{"compound": "reaction of adsorbed EtCp with adsorbed O to form cyclo[C(CHCH3)CHCHCHCH]* and OH* on the Ru(0001) surface", "method": "RPBE//rev-vdW-DF2", "remark": "not checked against measurements", "ΔE_rxn (species adsorbed separately) [eV]": 0.19}
{"compound": "aqueous Sc(OH)2(H2O)-OSc(OH)2(H2O) + HF reaction (Sc–O cleavage, Sc2O3 cluster model)", "system": "3 additional explicit water molecules, 1 M etchant, pathway in which the metal first binds the incoming group", "method": "LC-ωPBE-D3(BJ)/SMD//B3LYP-D4", "remark": "this method missed its lab check; the change with temperature is unreliable; the metal has fewer neighbors than in many solids, so may react far more easily than its film; the metal may hold too few waters; ωB97M-V's barriers on metals are below measured ones; forms with a further bridge, which can be much lower, were left out", "log10(k_Eyring/s⁻¹) per bond at 80 °C with 1 mol/L etchant": 4.9}
{"compound": "cubic RuSi", "space_group": "Pm-3m", "system": "H in an interstitial position", "method": "LAK + defect scattering theory", "remark": "not checked against measurements; may not be converged with the cell's size", "dilute-limit defect resistivity per at.% [μΩ cm per at.%]": 1.60}
{"compound": "Lu-doped wurtzite GaN with Lu on 16.7% of cation sites", "system": "uniform switching path through layered-hexagonal, (0001) film, ε_biax = +1%, one quasirandom Ga40Lu8N48 cell", "method": "LDA", "remark": "the same calculation in r2SCAN+rVV10 missed its lab check; real films switch at far lower fields", "E_c,int from the path's maximum slope, forward direction [MV/cm]": 33.0, "intrinsic coercive field from the maximum slope of the switching path, backward [MV/cm]": 33.3}
{"compound": "gaseous WF5(NEt2)", "method": "PBE0-D3(BJ)", "molecular dipole moment [D]": 5.80, "highest occupied molecular orbital (HOMO) energy [eV]": -8.12, "computed frontier orbital energy gap [eV]": 4.46, "ZPE [kJ mol⁻¹]": 398.0, "standard molar entropy at 298 K [J/(mol K)]": 497, "calculated harmonic wavenumber of the strongest IR absorption band [cm-1]": 677}
{"compound": "amorphous SiO2 with 4.1 OH per nm²", "system": "reaction O-H* + Ru(EtCp)2 → O-Ru(EtCp)* + EtCpH (Ru(EtCp)2 = bis(ethylcyclopentadienyl)ruthenium) at a full inhibitor layer of trimethoxy(propyl)silane (bound by Si(nPr)(OMe)3 + H* → SiC5H13O2* + CH4O; 2.8 per nm²), 1.45 nm² cell", "method": "HSE06-D3(BJ)//r2SCAN+rVV10", "remark": "not checked against measurements; from a constrained structure, not a true saddle; one patch of a glass that a learned potential made; the slab has a lower form", "transition-state energy referenced to the reactants at infinite separation [eV]": 6.43, "barrier height measured from the adsorbed state [eV]": 7.09}
{"compound": "an isolated pair of neutral Be and Zr atoms", "system": "lowest electronic state found, classical scattering by the repulsive part of the potential, by centre-of-mass energy", "method": "scalar-relativistic CCSD(T)", "remark": "not checked against measurements", "momentum-transport cross section for collisions at 100 eV [Å²]": 2.27, "momentum-transport cross section for collisions at 300 eV [Å²]": 1.21, "momentum-transport cross section for collisions at 1000 eV [Å²]": 0.526, "momentum-transport cross section for collisions at 3000 eV [Å²]": 0.208}
{"compound": "isolated neutral Xe–Ta diatomic system", "system": "lowest state found, referenced to the free atoms", "method": "scalar-relativistic ωB97M-V", "remark": "not checked against measurements; lacks spin-orbit coupling, which matters here", "potential energy of interaction with the atoms 2 Å apart [eV]": 7.295, "potential energy of interaction with the atoms 2.2 Å apart [eV]": 3.420, "potential energy of interaction with the atoms 2.4 Å apart [eV]": 1.610, "potential energy of interaction with the atoms 2.6 Å apart [eV]": 0.786, "potential energy of interaction with the atoms 2.8 Å apart [eV]": 0.408, "potential energy of interaction with the atoms 3 Å apart [eV]": 0.219}
{"compound": "near-interface O vacancy with both H and F added, for a-HfO2 on a-InGaZn4O7", "system": "within non-crystalline HfO2, 0.2 Å from interface no. 1", "method": "r²SCAN", "remark": "one site in one model; the defect moves or rebonds away from this site; a lower structure may be missing; includes a wider rearrangement of the stack; not checked against measurements", "ΔE_pass vs. gas-phase H2 and F2 molecules, negative if exothermic, E_F at the mid-gap of a-InGaZn4O7 [eV]": -4.14, "passivation reaction energy (negative if exothermic) from HF (Fermi level at mid-gap of amorphous InGaZn4O7) [eV]": -1.32}
{"compound": "aqueous cleavage of the Si-O bond of Si(CH=CH2)(OH)2-OSiH3 (a cluster model of a low-k film or a silane's monolayer) by HF with H3O⁺", "system": "explicit solvation by 3 extra waters, 1 molar etchant in preassociated form, associative channel, distinct from the lowest channel identified", "method": "PBE0-D3(BJ)/SMD//B3LYP-D4", "remark": "this method missed its lab check", "free energy of activation ΔG_act (25 °C, max. rise from reactants or any prior minimum) [kJ mol⁻¹]": 69.0}
{"compound": "H-terminated Si(111) (initially one H per surface Si) with 5.2 H atoms per nm² replaced by Cl", "system": "recoil ejection of SiCl from the surface, 8.998 eV of recoil energy imparted along the outward normal to the entire SiCl moiety, attached via 3 Si–Si bonds with its Si lying 2.07 Å beneath the topmost atom, 1.15 nm² simulation cell, 0 K, single run", "method": "r2SCAN molecular dynamics", "potential energy gained by the system at time 129.84 fs [eV]": 7.05}
{"compound": "amorphous InGaZnO4 of low density (5.53 g/cm³)", "system": "Ga atom (neighbours O at 1.83, 1.85 and 1.93 Å; H at 1.55 Å; nearest metal Ga at 2.73 Å; 1.55 Å from the defect) at an O vacancy holding one H (charge +1; as H on metal; the missing O was bonded to 3 In and 1 Ga; nearest metals Ga at 1.9 Å, In at 2.5 Å, In at 2.5 Å, In at 2.6 Å and Ga at 3.3 Å)", "method": "r²SCAN", "remark": "not checked against measurements; a learned potential made the glass; without the cell's charged background, about 0.2 eV higher per unit of positive charge; with the core hole its sign may differ", "initial-state ΔBE(Ga 1s) vs. the Ga mean in the defect-free film [eV]": 0.41, "Ga 1s binding energy shift in the initial-state approximation, relative to the same atom without the defect [eV]": 0.13}
{"compound": "bare Cu(111)", "system": "reaction MeSO3H → CH3O3S* + H* (by C-H scission; MeSO3H = methanesulfonic acid), 0.88 nm² cell, gas at 10 Pa", "method": "transition-state theory on optB88-vdW//r2SCAN+rVV10", "remark": "r2SCAN+rVV10 missed its lab check on sticking probabilities; with estimated vibrations", "log k (base 10, k in s⁻¹) for the surface reaction from the adsorbed state at 250 °C": -1.4}
{"compound": "gas-to-solid reaction forming one NbSi2(s) from NbF5(g) and 13/2 SiH3Cl(g), with 5/4 SiF4(g), 13/4 SiH2Cl2(g) and 13/2 H2(g) as by-products", "method": "r2SCAN+rVV10//rev-vdW-DF2", "remark": "this method missed its lab check, putting depositions too far uphill", "ΔE_el for the reaction [eV]": -4.24, "ΔG_rxn (200 °C, each gas at 1 bar) [eV]": -5.76, "ΔG_rxn (300 °C, each gas at 1 bar) [eV]": -6.05, "ΔG_rxn (400 °C, each gas at 1 bar) [eV]": -6.34}
{"compound": "Te-I", "system": "substitutional S atom", "method": "r2SCAN+rVV10", "Bader charge on S for defect charge state q = 0 [e]": -0.56}
{"compound": "gas-phase silylation Ir(acac)(cod) + Si2H6 → Ir(SiH3)(cod) + SiH3OC(CH3)(CHC(CH3)(O))", "system": "acac: acetylacetonate, cod: 1,5-cyclooctadiene", "method": "PW6B95-D3(BJ)//ωB97X-D3(BJ)", "remark": "not checked against measurements; a far lower saddle may exist", "enthalpy of the singlet transition state for step 2 of 2 relative to the separated reactants at 298 K [kJ mol⁻¹]": 22.3}